Cu2 Hf1 Mn2 Zn1 (Imm2, #44); LDA (remark: doubtful: it includes the strain energy of another functional's geometry); formation energy referenced to the F-43m phases of HfCu4Zn and HfMn4Zn: 127.0 meV atom⁻¹